{"formula": "Al2Ga4N4SbP", "sg": "Cm, monoclinic", "case": "(100) in-plane biaxial strain of +3%", "xc": "r²SCAN+SOC", "electronic density of states near the Fermi level (within about 0.4 eV) [states/eV per atom]": 0.091, "strain energy [meV/atom]": 23.51, "average in-plane stress (σ_xx + σ_yy)/2 (tensile > 0) [GPa]": 8.122}
{"formula": "Nb2Ni3RhAl6", "sg": "I4mm", "case": "at 5 GPa", "xc": "SG4", "electronic density of states near the Fermi level (within about 0.4 eV) [states/eV per atom]": 0.467}
{"formula": "Ga3Ni3Co3ZrHf2", "sg": "Imm2, orthorhombic", "xc": "TM", "electronic density of states near the Fermi level (within about 0.4 eV) [states/eV per atom]": 0.517, "spin polarisation near the Fermi level [%]": -11.77, "largest single-site spin moment (m_max) [μ_B]": 1.223}
{"formula": "CVMo", "sg": "P2/m", "xc": "GGA-PBEsol", "electronic density of states near the Fermi level (within about 0.4 eV) [states/eV per atom]": 0.504, "maximum zone-centre vibrational frequency of the computational cell [cm⁻¹]": 754.4, "CV2–CMo2 mixing energy (P-3m1 endmembers as reference) [meV/atom]": -26.37}
{"formula": "PdAl5 intermetallic", "sg": "I4/mcm, tetragonal", "xc": "GGA-PBEsol", "electronic density of states near the Fermi level (within about 0.4 eV) [states/eV per atom]": 0.275}
{"formula": "Ni4Sr2Si3Ge", "sg": "Amm2, orthorhombic", "xc": "r²SCAN+rVV10", "electronic density of states near the Fermi level (within about 0.4 eV) [states/eV per atom]": 0.579, "SrNi2Si2–SrNi2Ge2 mixing energy (I4/mmm endmembers as reference) [meV/atom]": -1.589}
{"formula": "barium gallium silicide (Ba2Ga3Si)", "sg": "P6/mmm, hexagonal", "xc": "LDA", "electronic density of states near the Fermi level (within about 0.4 eV) [states/eV per atom]": 0.485}
{"formula": "ordered Mo1.5W1.5Pt", "sg": "C2, monoclinic", "xc": "BEEF-vdW", "electronic density of states near the Fermi level (within about 0.4 eV) [states/eV per atom]": 0.830, "Mo3Pt–W3Pt mixing energy (P2/m endmembers as reference) [meV/atom]": -0.544}
{"formula": "indium antimonide (InSb)", "sg": "Cmcm, orthorhombic", "xc": "AM05", "electronic density of states near the Fermi level (within about 0.4 eV) [states/eV per atom]": 0.417}
{"formula": "Sn3Ge2Pb7", "sg": "Cm, monoclinic", "xc": "GGA-PBEsol", "electronic density of states near the Fermi level (within about 0.4 eV) [states/eV per atom]": 0.246, "Voigt–Reuss–Hill shear modulus [GPa]": 13.31, "Hill-averaged Young's modulus [GPa]": 35.50, "VRH Poisson's ratio": 0.334, "aggregate compressional wave velocity V_P [km/s]": 2.681, "v_t (polycrystal) [km/s]": 1.339}
{"formula": "zirconium titanium tantalum silicide (Zr3TiTa4Si4)", "sg": "Amm2, orthorhombic", "xc": "r²SCAN+SOC", "electronic density of states near the Fermi level (within about 0.4 eV) [states/eV per atom]": 0.501}
{"formula": "Zr8Pt2AgAu intermetallic", "sg": "I4/mmm, tetragonal", "xc": "MS2", "electronic density of states near the Fermi level (within about 0.4 eV) [states/eV per atom]": 0.630}
{"formula": "NbS", "sg": "P-6m2", "xc": "LDA", "electronic density of states near the Fermi level (within about 0.4 eV) [states/eV per atom]": 0.562}
{"formula": "manganese indium silicide (MnInSi)", "sg": "Pmmm, orthorhombic", "xc": "r²SCAN", "electronic density of states near the Fermi level (within about 0.4 eV) [states/eV per atom]": 0.492, "maximum zone-centre vibrational frequency of the computational cell [cm⁻¹]": 282.8, "largest single-site spin moment (m_max) [μ_B]": 3.072}
{"formula": "indium gallium antimonide (InGaSb)", "sg": "P6_3/mmc, hexagonal", "xc": "GGA-PBEsol", "electronic density of states near the Fermi level (within about 0.4 eV) [states/eV per atom]": 0.371, "maximum zone-centre vibrational frequency of the computational cell [cm⁻¹]": 125.2}
{"formula": "Mg2RhAl3 intermetallic", "sg": "R-3m, rhombohedral", "xc": "r²SCAN+SOC", "electronic density of states near the Fermi level (within about 0.4 eV) [states/eV per atom]": 0.321}